compound; case; functional; remark; net areal density of Si atoms added per cycle at 200 °C [atoms/nm²]; net areal density of Zr atoms added per cycle at 200 °C [atoms/nm²]; net areal density of Si atoms added per cycle at 300 °C [atoms/nm²]; net areal density of Zr atoms added per cycle at 300 °C [atoms/nm²]
thermal ALD of ZrSi2 on Si-terminated ZrSi2(021) (axes c < a < b) from Zr(CH3O)(MeCp)2(CH3), then SiH3CH3; doses: 10 Pa for 2 s then 100 Pa for 10 s, with 5 s purges; a mean-field microkinetic model on rev-vdW-DF2 (worse than guessing on published processes); "this model missed its lab check; the model has no sink for the precursor's carbon, so any that stays limits growth; no growth of ZrSi2, with solid SiC favoured; that may be false, as this functional puts deposition too far uphill"; 0.00; 0.00; 0.00; 0.00